Simulation summary

Q: What does r2SCAN give for ScTaIr6 (#123)?
A: The Bader partial charge averaged over Sc sites is 1.64 e, the Bader partial charge averaged over Ta sites is 1.80 e and the Bader partial charge averaged over Ir sites is -0.57 e.

Task: estimate the r2SCAN+rVV10 result for EuMg2Sb2 (#164).
Answer: Bader partial charge averaged over Eu sites 1.35 e, Bader partial charge averaged over Mg sites 1.55 e and Bader partial charge averaged over Sb sites -2.23 e

Q: What does r2SCAN give for Pd2Zn3 (#166)?
A: The Bader partial charge averaged over Pd sites is -0.52 e and the Bader partial charge averaged over Zn sites is 0.35 e.

Task: estimate the r2SCAN result for cubic Laves phase PrPt2.
Answer: Bader partial charge averaged over Pr sites 1.59 e and Bader partial charge averaged over Pt sites -0.79 e